ordered Mg0.5Cd1.5SnO4 (space group R-3m, #166) was studied in PBEsol+D3(BJ), where its computed lowest direct band-gap energy E_dir equals 0.444 eV.

Within PBEsol, zinc-blende CdSe (space group F-43m) (+1.2% biaxial strain in the (110) plane) is found to have a strain energy Es of 1.919 meV per atom and an average in-plane normal stress (+ tensile, − compressive) of 0.927 GPa.

Within r2SCAN+rVV10, Y3Ru2Ni (space group P4/mmm, #123) is found to have a computed E_gap of 0.00 eV.

Within vdW-DF3-opt2, Be2Cd2S3Te (space group R3m) is found to have a hole eff. mass (directional harmonic avg.) of 0.358 m_e.